Compound, Case, Theory, Remark, Result
amorphous HfO2 surface with an OH density of 6.7 nm⁻², "reaction [C4H9O3P]H* + HfCl4 → [C4H9O3P]HfCl3* + HCl at a full inhibitor layer of butylphosphonic acid (bound by BuPO3H2 + OH* → PC4H10O3* + H2O; 3.3 per nm²), less one molecule per cell,, 1.19 nm² supercell", optB88-vdW//r2SCAN+rVV10, not checked against measurements; one patch of a glass that a learned potential made; the reference layer relaxed to a lower form, "ΔE‡ relative to the separated reactants -0.89 eV; activation barrier from the adsorbed state 0.93 eV; final-state energy with products adsorbed, relative to reactants at infinite separation -1.17 eV; net reaction energy with reactants and products at infinite separation -0.99 eV"
"amorphous MoO3 slab with a surface OH density of 4.1 per nm², modeling the native oxide on molybdenum", "reaction Mo(NtBu)2(NMe2)2 → Mo(NtBu)2(NMe2)* + NMe2* (Mo(NtBu)2(NMe2)2 = bis(tert-butylimido)bis(dimethylamido)molybdenum), 1.46 nm² supercell", optB88-vdW//r2SCAN+rVV10, "r2SCAN+rVV10 missed its lab check on barriers; from a constrained structure, not a true saddle; one patch of a glass that a learned potential made", ΔE‡ relative to the separated reactants -1.01 eV